First-principles data

C2MgN2Se2 (P21/c) | HSE06+D3 | calculated VBM–CBM gap 4.0 eV